Computed values

SrMgCu2 [R-3m, No. 166]
functional: r2SCAN+SOC
volume: 22.9 Å³/atom